At the MACE-MPA-0 (machine-learned potential) level, rhombohedral TiAl₂NbCo₈ (R3m) shows a lowest ω_opt(Γ) (< 0 if imaginary) of 12.65 cm^-1.
According to GFN1-xTB (tight binding), 2H-germanium (uniaxial strain ε = -1% along [112̄0]) has a lowest ω_opt(Γ) (< 0 if imaginary) of 48.41 cm^-1.
At the PET-OMat-S (machine-learned potential) level, TiHfC2 (P63mc) shows a lowest ω_opt(Γ) (< 0 if imaginary) of 92.07 cm^-1.
At the DFT-PBEsol level, alpha-titanium (P6₃/mmc) shows a lowest ω_opt(Γ) (< 0 if imaginary) of 128.5 cm^-1.